First-principles data

| formula | case | functional | remark | core-level Ir 4f7/2 binding energy (from the Fermi level, calibrated to one measured line) [eV] | core-level Ir 4f7/2 binding-energy shift (relative to the substrate's own line) [eV] |
|---|---|---|---|---|---|
| bare Ir(111) surface | surface Ir atom (bonded to 9 Ir, and to Ti and I of the adsorbate; 0.1 Å above the adsorbate-free surface's top heavy atom; one of 3 alike) beside intact adsorbed TiI4, at a coverage of 0.98/nm² | PBEsol ΔSCF on r²SCAN+rVV10 geometries | its lab check passed, but had no case like this; partly dissociated, with a bond stretched by over 18%; at best metastable, as a reacted form is lower | 60.50 | -0.31 |